formula, space group, theory, mean density of states in a window of roughly ±0.4 eV centred on E_F [states/eV per atom]
Hf2Ni3, Cmce, N12, 0.918